Relaxed structures from a DFT study of the aqueous cleavage of the Cd-Te bond of Cd(OH)(H2O)2-TeH (a cluster model of CdTe) by water; 3 further explicit waters, hydrolysis

They can include metastable forms and fragments. Learned potentials proposed many of the starting structures.

The reactants' complex (1 Cd, 14 H, 7 O and 1 Te atoms, singlet), relaxed in B3LYP-D4 in a continuum of water:
23
pbc="F F F"
O -0.411 -0.986 -1.74
Cd -0.486 1.187 -1.566
O 1.551 1.325 -0.36
O -1.68 1.137 0.489
Te -1.051 3.299 -3.193
O 0.557 -1.592 1.862
O -1.809 -1.603 0.373
O 0.495 1.101 2.176
O 1.893 -1.388 -0.585
H -0.624 -1.283 -2.636
H 1.291 1.397 0.588
H 1.898 0.404 -0.441
H -1.927 0.184 0.561
H -0.997 1.259 1.19
H -0.471 4.379 -2.062
H 1.152 -1.624 1.08
H -0.335 -1.707 1.464
H -2.528 -2.24 0.246
H -1.349 -1.491 -0.52
H 0.556 0.108 2.21
H 0.702 1.429 3.064
H 1.048 -1.352 -1.139
H 2.526 -1.943 -1.064

The products' complex (1 Cd, 14 H, 7 O and 1 Te atoms, singlet), relaxed in B3LYP-D4 in a continuum of water:
23
pbc="F F F"
O 1.036 -0.225 1.703
Cd 0.571 -1.364 -0.202
O -1.632 -0.833 -0.539
O 0.142 -3.282 0.926
Te -1.777 -1.649 3.377
O 1.818 -0.768 -1.799
O 1.157 1.75 -1.776
O 1.113 2.329 0.892
O -1.56 1.611 -1.614
H 0.268 -0.396 2.298
H 1.206 2.201 -0.086
H -2.071 -0.817 0.329
H -0.366 -3.927 0.405
H -0.463 -3 1.665
H -2.941 -1.134 2.293
H 1.548 -1.237 -2.603
H 1.461 0.786 -1.874
H 1.636 2.269 -2.438
H -0.583 1.743 -1.719
H 1.922 2.784 1.17
H 1.042 0.752 1.494
H -1.681 0.099 -0.899
H -1.845 2.307 -1.002

The products' complex (1 Cd, 14 H, 7 O and 1 Te atoms, singlet), relaxed in B3LYP-D4 in a continuum of water:
23
pbc="F F F"
O -0.129 1.383 1.967
Cd 0.274 0.011 0.056
O -1.868 0.642 -0.828
O -0.999 -1.509 1.318
Te -3.544 0.593 2.659
O 2.143 -1.002 1.194
O 2.205 -0.331 -2.962
O 0.378 -1.736 -1.575
O 1.441 1.383 -1.172
H -1.085 1.271 2.199
H 2.163 1.744 -0.637
H -2.466 0.709 -0.059
H -1.382 -2.198 0.751
H -1.776 -1.014 1.681
H -4.2 1.174 1.235
H 2.034 -0.963 2.158
H 1.931 -0.012 -3.835
H 1.97 0.415 -2.307
H 2.959 -0.506 1.017
H 1.062 -1.373 -2.201
H -0.034 2.323 1.747
H -1.846 1.536 -1.205
H 0.769 -2.541 -1.2

A reactant or product on its own (1 Cd, 6 H, 3 O and 1 Te atoms, singlet), relaxed in B3LYP-D4 in a continuum of water:
11
pbc="F F F"
O 1.223 1.472 0.033
Cd -0.335 -0.286 0.63
O -0.06 -0.967 -1.686
O 1.153 -1.605 1.361
Te -2.796 0.845 0.886
H 2.083 1.33 0.463
H -0.925 -1.14 -2.092
H 0.412 -1.815 -1.74
H 0.912 2.325 0.378
H 0.838 -2.005 2.184
H -2.505 1.846 -0.415

A reactant or product on its own (2 H and 1 Te atoms, singlet), relaxed in B3LYP-D4 in a continuum of water:
3
pbc="F F F"
Te -0.31 -0.641 -0.319
H -0.617 0.991 -0.44
H 0.927 -0.351 0.758
